Computed values

Q: What does r2SCAN give for Ag2 Ba2 F2 Se1 Te1 [P4mm, no. 99] (remark: signs depend on the cell's orientation)?
A: The piezoelectric stress coefficient (e15) is 0.02 C/m², the piezoelectric stress coefficient (e31) is -0.06 C/m² and the piezoelectric stress coefficient (e33) is 0.00 C/m².